First-principles data

* Zn4AgNi (100) surface (No. 12), 8.6 Å thin film: HSE06 electron work function 3.5 eV
* WMo3Se5Te3 (Pm), neutral Se vacancy (site 3 of 5), 24-atom cell, from the pure elements: PBEsol (remark: doubtful: it includes the strain energy of another functional's geometry) energy of formation 3.3 eV
* Sn2GeSi11 (No. 8), neutral silicon vacancy (site 11 of 11), relative to the pure elements, supercell of 42 atoms: HSE06 (remark: doubtful: it includes the strain energy of another functional's geometry) energy of formation 4.0 eV
* Ir2MnHf (No. 47), neutral iridium vacancy (site 1 of 2), 32-atom simulation cell: PBEsol density of electronic states g(E) within roughly 0.4 eV on either side of the Fermi level 0.553 states/eV per atom, spin polarization around the Fermi energy -3.92 %, net spin magnetic moment per cell 0.524 μ_B, highest spin moment of any atom 3.380 μ_B
* Al3Pt2 (No. 164): PBEsol volume per atom 16 Å³ per atom
* Rh4La2MgSi3 (No. 115), neutral native lanthanum interstitial, 30-atom simulation cell: HISS density of electronic states g(E) within roughly 0.4 eV on either side of the Fermi level 0.349 states/eV per atom
* Co6Ir5NiW4 (No. 1), short dopant–dopant distance: HSE06 density of electronic states g(E) within roughly 0.4 eV on either side of the Fermi level 0.360 states/eV per atom, spin polarization around the Fermi energy 30.78 %, highest spin moment of any atom 1.953 μ_B
* MgCa2Se3 (100) surface (No. 71), 4.0 Å thin film: PBEsol surface energy per unit area 0.6 J/m^2
* magnesium metasilicate perovskite, iron-on-magnesium substitution, 1 of 8 replaced: HSE06 a-axis length 4.931 Å, length of lattice vector b 6.890 Å, lattice parameter c 4.780 Å, doped-site bond distance d_avg, averaged over the 8 nearest neighbours 2.220 Å, relative variation of the volume per atom 0.460 %
* NbTa2TiC4 (No. 99): r2SCAN ΔEf -0.8 eV/atom
* B4N3P (No. 38), silicon-on-phosphorus substitution, 1 of 8 replaced: r2SCAN substitution energy 2.8 eV
* Bi2Sb4Se3Te6 (No. 156), lead-on-bismuth substitution (next to 6 Te), 1 of 6 replaced: r2SCAN+D3(BJ) calculated largest energy gap near the Fermi level 0.279 eV, calculated HOMO-LUMO energy gap ΔEHL 0.000 eV
* In4AlP2Sb3 (Cm), (010) surface, 8.7 Å film: HISS calculated band gap Eg 1.8 eV
* CdPb4STe4 (11-20) surface (No. 166), 6.6 Å thin film: PET-OMAD-S (machine-learned potential) surface energy per unit area 0.4 J/m^2
* Na2H6PtO6 (No. 147), strontium-on-sodium substitution, 16.7% Sr doping: rVV10 calculated largest energy gap near the Fermi level 1.948 eV, calculated HOMO-LUMO energy gap ΔEHL 0.000 eV
* Zn8N4H3F (No. 21): PBEsol (remark: doubtful: it relaxed to a cell whose proportions differ from the given one's by over 8%) volume per atom 10 Å³ per atom
* HfLa4As5 (100) surface (No. 79), 9.4 Å thin film: optB88-vdW (remark: doubtful) density of electronic states g(E) within roughly 0.2 eV on either side of the Fermi level 0.396 states/eV per atom
* Ga9Al6P3As10Te2 (P1), far pair: SevenNet-0+D3(BJ) (machine-learned potential) pair interaction energy (negative = attractive) 0.059 eV
* SbBO3, phosphorus-on-antimony substitution in a sheet, 1 of 6 replaced: BEEF-vdW (remark: doubtful) valence band maximum below the vacuum level 6.3 eV
* L10 IrV, arsenic-on-vanadium substitution, 1 of 16 replaced: rev-vdW-DF2 (remark: doubtful: it includes the strain energy of another functional's geometry) substitution energy 1.2 eV
* ordered Sn0.5Si0.5O2 (No. 47): revTPSS ΔEf -2.0 eV/atom
* YGa6AlN8 (P-42m), neutral Al interstitial, 32-atom cell, from the pure elements: PBEsol energy of formation 3.9 eV
* A15 wolfram (110) surface, 8.0 Å thin film: r2SCAN surface energy per unit area 3.9 J/m^2; vs observed: W (Im-3m): mean surface energy = 2.8 J/m² (solid-vapor surface)
* Y3FeAl3Sn2 (P-62m), (10-10) surface, 6.2 Å film: PBEsol density of electronic states g(E) within roughly 0.2 eV on either side of the Fermi level 0.885 states/eV per atom
* SnWS2Te2 (No. 8): HSE06 density of electronic states g(E) within roughly 0.2 eV on either side of the Fermi level 0.260 states/eV per atom
* ordered Sr0.5Ca0.5Ga2 (No. 216): PBEsol (remark: doubtful) density of electronic states g(E) within roughly 0.4 eV on either side of the Fermi level 0.537 states/eV per atom
* Mg2NiBr6 (C2/m): HSE03 magnetization M 0.2 μB/atom
* ordered In0.4Ga0.4Al0.2As (100) surface (No. 119), 6.2 Å thin film: HSE12s+SOC valence band maximum below the vacuum level 5.3 eV
* AlAu2Ca (No. 62), indium-on-aluminum substitution, 1 of 8 replaced: PBEsol substitution energy 0.5 eV
* ordered Ba0.5Ca0.5Au (No. 225): HSE06 (remark: doubtful: it includes the strain energy of another functional's geometry) ΔEf -0.6 eV/atom
* Cu4O3 (I41/amd), Li substituting for Cu (4-fold site), 1 in 16: r2SCAN substitution energy -2.0 eV
* V14MoIr (P4/mmm), neutral V vacancy (site 5 of 5), 32-atom cell: r2SCAN average outward relaxation of the first-neighbor shell around the defect -0.097 Å, greatest distance moved by any host atom 0.127 Å